Calculated properties

1. P6322 Ni3N(0001) on P63/mmc Ru(0001): r2SCAN+rVV10 interfacial work of separation 5.35 J m⁻², minimum interfacial distance 2.55 angstrom, contact potential difference 0.0435 eV
2. orthorhombic Y3Ge5 (011)/tetragonal cadmium tin phosphide (100) stack: r2SCAN+rVV10 (remark: this method failed a lab check: work of separation) interfacial work of separation 1.27 J m⁻²
3. orthorhombic Hf3AlN (021)/tetragonal barium trisulfide (100) stack, fit 2: r2SCAN+rVV10 (remark: this method failed a lab check: work of separation) interfacial work of separation 3.73 J m⁻²
4. tetragonal pentamolybdenum trisilicide (110)/tetragonal Cu2CdSiTe4 (110) stack: r2SCAN+rVV10 (remark: this method failed a lab check: work of separation) interfacial work of separation 2.16 J m⁻²